DFT results

When Al on Ge's site next to S on Ge's site in diamond-cubic Ge [Fd-3m] (at the measured lattice, charge 0, spin 1/2, about C3v symmetry, nucleus: Ge with 4 Ge at 2.45 Å, 6.1 Å from the atom with the most spin, mean of 6 alike) is calculated with r2SCAN on HSE06 geometries (remark: the cell is far too small for this state; sensitive to the k-mesh; the isotropic part lacks core polarization), the isotropic hyperfine coupling A_iso of the ⁷³Ge nucleus is -17.0 MHz and the uniaxial part (A∥ − A_iso)/2 of the Ge-73 hyperfine tensor is -0.46 MHz. We ran r2SCAN on HSE06 geometries on a defect pair of a substitutional Al impurity at the Ge site and a substitutional Si impurity at the Ge site (Al_Ge–Si_Ge) in α-quartz germanium dioxide (charge 0, spin 1/2, about C1 symmetry, nucleus: Ge with 4 O at 1.73 to 1.75 Å, 3.72 Å from the atom with the most spin) (remark: HSE06, which gave the structure, may spread the hole too far; the isotropic part lacks core polarization) and found that its isotropic hyperfine coupling A_iso of the ⁷³Ge nucleus is 0.82 MHz and its uniaxial part (A∥ − A_iso)/2 of the Ge-73 hyperfine tensor is -0.05 MHz. When interstitial Zn in zinc-blende SiGe [F-43m] (an ordered alloy, charge +1, spin 1/2, about Td symmetry, nucleus: Ge with 4 Si at 2.40 to 2.41 Å, 4.9 Å from the atom with the most spin, mean of 4 alike) is calculated with r2SCAN on HSE06 geometries (remark: the isotropic part lacks core polarization), the isotropic hyperfine coupling A_iso of the ⁷³Ge nucleus is -28.0 MHz and the uniaxial part (A∥ − A_iso)/2 of the Ge-73 hyperfine tensor is -2.00 MHz.